## graphene with an adsorbed Zn_2 cluster, energetically preferred flat adsorption geometry
r²SCAN+rVV10 results
min. d(Zn–Zn), intracluster: 2.96 Å
min. distance to a surface carbon atom: 3.45 Å
Bader charge transfer from the cluster to the support (positive when the cluster loses electrons): 0.04 e
μ_spin(cluster), Hirshfeld: 0.0 μB
adhesion energy relative to the free cluster frozen in its supported geometry (positive = bound): 0.31 eV